With r²SCAN with semicore states, we obtain for an O atom (bonded to 2 In and 2 Zn at 1.92 to 2.24 Å) in In-Ga-Zn oxide (amorphous, 10:1:1 metal atomic ratio) (pristine, quenched model 6) (remark: such values missed their lab check; a learned potential made the glass) a C_Q(¹⁷O) of 1.56 MHz.

Calculations on a pair of carbon and nitrogen interstitials in Mo (molybdenum) [Im-3m] (pair at 3.11 Å in a cell of 108 lattice sites, bridged by 2 host atoms, 6 Mo in the first shell of C, 6 in that of N) with PBEsol on rescaled r²SCAN geometries (remark: not checked against measurements; the interaction reaches far, so further shells and periodic images may matter) yield an Eb (positive if bound) of 0.306 eV.

Calculations on HBr-adsorbed rutile GeO₂(110) (surface density 1.9 HBr nm⁻², no preadsorbed species) (periodic surface cell, 1.07 nm² in area) with r²SCAN+rVV10 (remark: sensitive to the slab's thickness) yield an average Bader charge on added H atoms coordinated to 1 O of 0.63 e and a mean length of the H-O bonds formed by added H with O coordination number 1 of 0.982 Å.

With DFT-PBEsol, we obtain for the band of the O-H stretch of weakly hydrogen-bonded OH bonded to Si (one mode per cell) at the reacting site before the step O-H* + O-Ru(EtCp)* → (O)2Ru* + EtCpH (earlier: Ru(EtCp)(dmpd) binds at O-H and loses dmpd as Hdmpd; dmpd = 2,4-dimethylpentadienyl) on OH-terminated amorphous SiO₂ (4.1 OH nm⁻²) (computational cell 1.5 nm² in area) (remark: not checked against measurements; one small patch, and a learned potential made the glass) an infrared intensity I⊥ (per cell, field perpendicular to the surface plane) of 0.4 km/mol.

With DFT-PBEsol, we obtain for the band of the twist of GeH2 bonded to two Ge (one mode per cell) at the reacting site after the step Ge2H6(g) → Ge2H5* + H* (at the two atoms of one dimer (bare Si and bare Ge)) on clean Si(001)-(2×1) surface (computational cell 2.4 nm² in area) (remark: not checked against measurements; the product may have lower forms) an infrared intensity I⊥ (per cell, field perpendicular to the surface plane) of 0.6 km/mol.

Calculations on a Ga atom (bonded to 5 O; 3.25 Å from the defect) at interstitial H (charge +1; as a hydroxyl; nearest metals Ga at 2.2 Å, Ga at 2.4 Å, Ga at 2.5 Å, In at 2.9 Å and Ga at 3.3 Å) in In-Ga-O in the amorphous phase (In:Ga at. ratio 1:2) with DFT-r2SCAN (remark: such values missed their lab check; a learned potential made the glass) yield a quadrupole interaction constant C_Q of the ⁷¹Ga nucleus of -13.6 MHz and an electric field gradient asymmetry parameter of 0.84.

Calculations on the gas-phase ligand exchange Ti(CH3)Cl3 + AlI3 → TiCl3I + Al(CH3)I2 with ωB97X-D3(BJ) yield a length of the newly formed Ti–I bond in the first product of 2.50 Å, a MBO of the newly formed Ti–I bond in product 1 of 1.30, a Hirshfeld charge of Ti in the first product of 0.36 e, a length of the newly formed Al–C bond in the second product of 1.93 Å, a MBO of the newly formed Al–C bond in product 2 of 1.14 and a Hirshfeld charge at the Al center of the second product of 0.44 e.

Calculations on CH₃CHCH(a) → CH₂CHCH(a) + H(a) on the Si-terminated (110) face of Mo₅Si₃ with rev-vdW-DF2 (remark: this method missed its lab check; a much lower path may exist) yield an energy barrier for the surface reaction from the adsorbed initial state of 1.15 eV.